First-principles data

[PBE0-D3(BJ)] gas-phase reaction ScCp2(NiPr2) → ScCp2 + NiPr2: R(Sc-N_LG) in the reactant, LG = leaving group = 2.035 Å, total Wiberg-Mayer bond order to the leaving ligand = 0.80, k_rel (relaxed force constant) of the bond undergoing dissociation = 205 N/m, QTAIM charge of the leaving ligand in the reactant = -0.65 e, electronic dissociation energy to unrelaxed fragments = 339 kJ mol⁻¹